First-principles data

1. Cd3SnTe5Zn (#160): PBEsol formation energy -0.26 eV/atom
2. Sr3V2O8 (R-3m), +3% biaxial strain in the (0001) plane: HSE06 strain normal to the (0001) plane -1.818 %